Compound & Symmetry & Method & Remark & Result \\
\hline
ScPdCu4 & F-43m & r2SCAN & - & volume per atom 13.4 Å3/atom \\
Rb2KBiF6 & Fm-3m & HSE06 & without LO-TO splitting & highest-frequency Γ mode without LO–TO splitting 474 1/cm \\
Li₃NdBi₂ & P3̄m1, No. 164 & PBEsol & - & αK_T (PBEsol, 300 K) 2.51 MPa/K; (∂T/∂P)_S at 300 K from PBEsol 11.3 K/GPa \\
PdIBr & P21 & a calculation of effective masses (r2SCAN on HSE06+D3's structure, without spin-orbit coupling) & - & mh* along the lightest direction 0.63 mₑ; mh* along the heaviest direction 4.28 mₑ; vertical energy spacing from the valence band edge to the next band below 0.28 eV; minimum energy separation to the next conduction band for states near the CBM 0.26 eV; closest approach in energy of the top valence band to the next lower band around the VBM 0.21 eV; largest r²SCAN effective mass of either carrier type along any direction 4.28 mₑ \\